Calculated properties

With r2SCAN+rVV10, we obtain for the reaction O-H* + MoO2(acac)2 → O-MoO2(acac)* + Hacac (MoO2(acac)2 = bis(acetylacetonato)dioxomolybdenum) on amorphous TiO2 with 4.1 OH/nm² (lateral cell area: 1.46 nm²) (remark: one patch of a glass that a learned potential made) a length of the new Mo-O bond in the product of 1.81 Å.

With r2SCAN, we obtain for vacancy-mediated La diffusion in tungsten disilicide (WSi2) (space group I4/mmm) (Si sublattice, paired with V_Si, rich limits at the elemental references or the onset of spontaneous vacancy formation, other compounds not considered) (remark: this method missed its lab check; may not be converged with the cell's size; an upper bound; diffusion in real samples may be far faster) an activation energy of diffusion with equilibrium vacancies (W-rich) of 1.07 eV and an activation energy of diffusion with equilibrium vacancies (Si-rich) of 1.53 eV.

With LDA, we obtain for polar orthorhombic (Pca21) ZrO2 with Y on 6.25% of the cation sites, Gd on 6.25% of the cation sites and compensating vacancies on 3.12% of the O sites (stress-free, one quasi-random Zr28Y2Gd2O62 cell) (remark: not checked against measurements; a more distorted form of the stress-free polar phase is lower) a mean optical permittivity of 5.29.

Calculations on the gas-phase ion-pair formation e⁻ + MoCl4(PMe3) → MoCl3(PMe3)⁺ + Cl⁻ + e⁻ with ωB97M-V//ωB97X-D3(BJ) (remark: not checked against measurements) yield a thermochemical threshold energy at 0 K of 6.37 eV.